| compound | symmetry | functional | mh* (13° from a*) [mₑ] | m*h,b [mₑ] | effective mass of holes at 13° to the c-axis [mₑ] |
|---|---|---|---|---|---|
| lithium nickel tin oxide (Li4Ni3SnO8) | C2/m, No. 12 | r2SCAN+U | 0.99 | 2.2 | 2.8 |